DFT-PBEsol predicts that TaNbC2 (R-3m) has an electrical resistivity of a square nanowire 8 nm wide at 300 K of 26.4 μΩ-cm.